First-principles data

According to r2SCAN, an atomically thin sheet of O₄Sn₃Zn (remark: doubtful) has an ionization energy of 5.54 eV.